First-principles data

crystal	symmetry	case	method	remark	result
monoclinic HfO2	P21/c	C on O's site next to interstitial H, on the O site with 4 Hf neighbours at a mean 2.20 Å, net spin 1 μB at charge 0 and 0 μB at charge -1, in a metastable form at charge 0	HSE06 + one-dimensional multiphonon theory	one charge is never the lowest (negative U); such values missed their lab check badly, and real capture can be far faster	σ$_n$ (direct multiphonon, 300 K, q = 0) 4.6e-24 cm²; σ$_n$ (direct multiphonon, 450 K, q = 0) 1.2e-22 cm²; electron capture coefficient C$_n$ at 300 K by direct multiphonon capture, initial charge state 0 4.3e-17 cm³/s; thermal activation energy of σ$_n$ near 300 K, electron capture at q = 0 0.18 eV
diamond cubic silicon	-	nearest-neighbor H$_\text{i}$–Ag$_\text{Si}$ pair, total magnetization (μB): 1 for q = -1, 0 for q = -2	DD-r2SCAN + one-dimensional multiphonon theory with HSE06 coupling	this level is far from its measurements; such values missed their lab check badly, and real capture can be far faster	σ$_n$ (direct multiphonon, 300 K, q = -1) 1.8e-18 cm²